## Ca2AgSi (P21/m)
r²SCAN results
Fermi-level density of states: 0.59 per eV per atom

## AgGaO(SO4) (C2/c)
r²SCAN results
pressure derivative of the band gap: 34.3 meV/GPa
calculated V(dE_g/dV): -2.94 eV
calculated dE_g^dir/d ln V: -3.06 eV
modulus of hydrostatic compression: 85.7 GPa